We ran ωB97X-D3(BJ) on the gas-phase insertion reaction of SiF$_2$ with IrCl(CO)$_3$ giving Ir(SiClF$_2$)(CO)$_3$ and found that its internuclear distance R(Ir-Cl) of the ruptured bond in the reaction product is 3.66 Å, its Ir-Cl Mayer BO (cleaved bond, product) is 0.03, its length of the newly formed Ir–Si bond in the product is 2.39 Å, its Mayer bond order of the new Ir-Si bond in the product is 0.80, its length of the newly formed Si–Cl bond in the product is 2.05 Å and its Mayer bond order of the new Si-Cl bond in the product is 1.17.